Al4In2N5As (space group P3m1), V_Al^{×} center (site 2 of 4), relative to the pure elements, supercell of 48 atoms by BEEF-vdW (remark: doubtful: it includes the strain energy of another functional's geometry) -> ΔE_f 0.02 eV
Mo2W3Nb2 (space group R-3m) by PBEsol -> electronic DOS in a window of about ±0.4 eV centered on the Fermi energy 0.466 states/eV per atom